Neutral V_P (5-fold site) in Sc₂Ru₁₂P₇ [P-6] (42-atom supercell, elemental reference states) was studied in r²SCAN+SOC (remark: doubtful: it includes the strain energy of another functional's geometry), where its energy of formation equals 4.67 eV.

Neutral Alᵢ in ZrIn₂Al [I4/mmm] (36-atom supercell, elemental reference states) was studied in DFT-HSE06 (remark: doubtful: it includes the strain energy of another functional's geometry), where its energy of formation equals 1.87 eV.

A neutral Cu-on-Mg antisite in MgCuP [F-43m] (24-atom cell, from the pure elements) was studied in DFT-r2SCAN, where its energy of formation equals 1.36 eV.

Neutral Teᵢ in Hf₄InTe₈ [R-3m] (52-atom supercell, elemental reference states) was studied in optB88-vdW, where its energy of formation equals 1.23 eV.

Within DFT-r2SCAN, neutral Oᵢ in RuCuAl₃ [I4mm] (25-atom supercell, elemental reference states) (remark: doubtful) is found to have an energy of formation of -2.42 eV.

A neutral As interstitial in InGa4AsSb4 [Cm] (30-atom cell, from the pure elements) was studied in DFT-HSE06 (remark: doubtful: it includes the strain energy of another functional's geometry), where its energy of formation equals 2.99 eV.

Within DFT-PBEsol, a neutral Ba interstitial in BaCaAu2As2 [P-3m1] (24-atom cell, from the pure elements) (remark: doubtful: a label or description may not fit the structure that was computed) is found to have an energy of formation of 2.45 eV.

Within DFT (LDA), neutral V_Se in Al₂SSe₂ [Imm2] (45-atom supercell, elemental reference states) (remark: doubtful: it includes the strain energy of another functional's geometry) is found to have an energy of formation of 3.68 eV.